{"formula": "Tl₂HfO₂F₂", "sg": "No. 164", "xc": "HSE", "net magnetization [μB per atom]": 0.0}
{"formula": "MnHAsO₃", "sg": "No. 2", "xc": "r2SCAN+U", "net magnetization [μB per atom]": 0.0}
{"formula": "V2O2(OH)3", "sg": "Cm", "xc": "r2SCAN+rVV10", "net magnetization [μB per atom]": 0.0}
{"formula": "TaSbO₄F₂", "sg": "No. 74", "xc": "r²SCAN", "net magnetization [μB per atom]": 0.0}
{"formula": "ordered Na₀.₅Li₀.₅BaP", "sg": "No. 72", "xc": "HSEsol", "net magnetization [μB per atom]": 0.0}
{"formula": "Mn4Co8InGe3", "sg": "Pm-3m", "xc": "r²SCAN", "net magnetization [μB per atom]": 1.2}
{"formula": "CeAg2Al5", "sg": "Immm", "xc": "r²SCAN", "remark": "the magnetic order is undecided", "net magnetization [μB per atom]": 0.1}
{"formula": "Ag₃Mg₈Al₃S₁₄", "sg": "No. 4", "xc": "HSEsol", "net magnetization [μB per atom]": 0.0}
{"formula": "LiCrTcO₄", "sg": "No. 51", "xc": "r2SCAN+U", "net magnetization [μB per atom]": 0.0}
{"formula": "tetragonal NaTaO3", "sg": "P4/mbm", "xc": "r²SCAN", "net magnetization [μB per atom]": 0.0}
{"formula": "GaAlN2", "sg": "P3m1", "xc": "r²SCAN", "net magnetization [μB per atom]": 0.0}
{"formula": "CsLaMgF₆", "sg": "No. 216", "xc": "HSE", "net magnetization [μB per atom]": 0.0}
{"formula": "Co₂VO₄", "sg": "No. 160", "xc": "r²SCAN", "net magnetization [μB per atom]": 0.6, "measured": "Co2VO4 (spinel, Fd-3m): saturation moment per atom = 0.03 μB (4 K)"}
{"formula": "La₂Cd₇In₂Bi₉", "sg": "No. 8", "xc": "r²SCAN", "net magnetization [μB per atom]": 0.0}
{"formula": "Ba5Cu2Sb2Te3", "sg": "R-3m", "xc": "r²SCAN", "net magnetization [μB per atom]": 0.0}
{"formula": "BiMnO₃", "sg": "No. 148", "xc": "HSE", "net magnetization [μB per atom]": 0.8, "measured": "BiMnO3 (phase not stated): saturation moment per atom = 0.72 μB (bulk, low temperature, per perovskite unit cell)"}
{"formula": "Na₅VO₄F₂", "sg": "No. 4", "xc": "r²SCAN", "net magnetization [μB per atom]": 0.0}
{"formula": "MoTc2Si", "sg": "P4/mmm", "xc": "r²SCAN", "net magnetization [μB per atom]": 0.0}
{"formula": "K₂GdF₅", "sg": "No. 107", "xc": "r2SCAN+rVV10", "net magnetization [μB per atom]": 0.9}
{"formula": "GeMoN₂S", "sg": "No. 156", "xc": "r2SCAN+rVV10", "net magnetization [μB per atom]": 0.0}
{"formula": "RbCdAs", "sg": "P4/nmm", "xc": "r2SCAN+rVV10", "net magnetization [μB per atom]": 0.0}
{"formula": "Li₂SiH₆", "sg": "No. 162", "xc": "HSE", "net magnetization [μB per atom]": 0.0}
{"formula": "Li4ScOsO6", "sg": "C2/m", "xc": "r²SCAN", "net magnetization [μB per atom]": 0.0}
{"formula": "BaB₂O₃F₂", "sg": "No. 185", "xc": "GGA-PBE", "net magnetization [μB per atom]": 0.0}